First-principles data

At the r2SCAN+rVV10 level, hexagonal Sr<sub>4</sub>OCl<sub>6</sub> (strontium oxide chloride) (P6<sub>3</sub>mc, #186) shows a density ρ of 3.48 g/cc, an E<sub>compound</sub> − E<sub>competing</sub> phases of -50 meV atom⁻¹ and a cohesive energy of 4.68 eV per atom. As measured, it has a density of 3.47 g/cm³ (hexagonal, X-ray density).
According to DFT-PBEsol, Pb2S3 (Pnma) (compare: mixture) has a V<sub>0</sub> (PBEsol) of 25.07 Å³/atom and a PBEsol formation energy of -0.296 eV per atom.